Cu1 F6 K1 Na1 Rb1 (F-43m) was studied in DFT-PBEsol, where its ΔEf equals -2.29 eV per atom.

Au1 Pd2 Sn4(110) surface (C2/m) (d_slab = 11.2 Å) was studied in PET-OMat-S (machine-learned potential), where its surface energy per unit area equals 0.58 J m-2.

Cu1 Pd2 Ta1 (I4/mmm) was studied in DFT-HSE06 (remark: doubtful: it includes the strain energy of another functional's geometry), where its ΔEf equals -0.41 eV per atom.

Within SG4, Mo2 Nb1 W3(110) surface (P4/mmm) (d_slab = 8.9 Å) is found to have a DOS near EF (about ±0.2 eV) of 0.683 states/eV per atom.

The (100) surface of CaSc2Zn9 (C2/m) (8.5 Å film) was studied in DFT-PBEsol, where its workfunction equals 3.96 eV.

A neutral H interstitial in La6Rh2CoPt (R3) (30-atom cell) was studied in DFT-PBEsol, where its DOS near EF (about ±0.4 eV) equals 0.724 states/eV per atom.

Li2 O3 Si1 (Cmc21) was studied in WC, where its calculated largest gap near EF equals 5.292 eV and its calculated HOMO-LUMO gap equals 5.292 eV.

Within DFT-HSE06, Hf1 Nb2 Sn1(100) surface (P21/m) (d_slab = 12.7 Å) (remark: doubtful: it includes the strain energy of another functional's geometry) is found to have a surface energy per unit area of 2.29 J m-2.